Task: estimate the DFT (PBEsol) result for the band of the symmetric B-Cl stretch of Cl bonded to B (mixed with the skeletal bend at B bonded to two Cl and O; motion of the slab's own bonds; one mode per cell) at the reacting site after the step O-H* + BCl3 → O-BCl2* + HCl on (101) surface of α-cristobalite SiO$_2$ with 4.9 Q³ silanols/nm² (cell area 1.6 nm²) (remark: the product may have lower forms).
Answer: average length of the stretching bonds 1.757 Å